[r²SCAN] amorphous In-Zn oxide (In:Zn = 1:5), Zn atom (bonded to 3 O; to 4 O without the defect; 3.56 Å from the defect) at an O vacancy holding one H (charge -1; as H on metal; the missing O was bonded to 4 Zn; nearest metals Zn at 1.8 Å, Zn at 1.9 Å, Zn at 2.1 Å, Zn at 2.7 Å and Zn at 3.1 Å) (remark: not checked against measurements; a learned potential made the glass; it may ionize in a larger cell; metals trap two of the electrons, and in HSE06 such forms are almost never as stable as charge +1; without the cell's charged background, about 0.2 eV higher per unit of positive charge; with the core hole its sign may differ): initial-state Zn 1s core-level binding energy shift relative to the Zn average in the defect-free film = 0.61 eV, Zn 1s binding energy shift in the initial-state approximation, relative to the same atom without the defect = 0.24 eV
[scalar-relativistic r2SCAN] free pair of neutral iron and tungsten atoms, lowest electronic state found, relative to the separate atoms (remark: not checked against measurements): interatomic potential at 0.3 Å = 10526.5 eV, interatomic potential at 0.35 Å = 6973.7 eV, interatomic potential at 0.4 Å = 4711.0 eV, interatomic potential at 0.45 Å = 3274.1 eV, interatomic potential at 0.5 Å = 2340.2 eV, interatomic potential at 0.6 Å = 1258.2 eV
[harmonic transition-state theory on RPBE//rev-vdW-DF2] BH3(ads) → BH2(ads) + H(ads) on acetylacetonate-covered Rh(111) (1.3 ligands/nm²), 1.57 nm² cell, acac: acetylacetonate (remark: a bond is so stretched that an adsorbate may be little more than its pieces): lg(k_rev/s⁻¹) at 300 °C, site-normalised, unit coverages = 10.8
[r²SCAN] ZnO:H (P63mc, [H] = 1.2×10²¹ cm⁻³, 2.78% of O sites), periodic array of neutral dopants, at the undoped r2SCAN lattice, site symmetry 3m (remark: the same calculation in HSE06 missed its lab check; another form is close in energy, and other methods may prefer it): optical effective mass change with SOC relative to the value without SOC (undoped host, rigid bands, equal electron count) = 0.0 %